- Zr₄SSe₇, two-dimensional (2D) nanosheet, +3% equibiaxial in-plane strain: DFT-PBE energy relative to the unstrained cell 17.18 meV/atom, mean in-plane stress, positive in tension 2.080 N/m
- MnCl₃ (space group P3₂12): rVV10 (remark: not the ground state) magnetic moment 1.00 μB/atom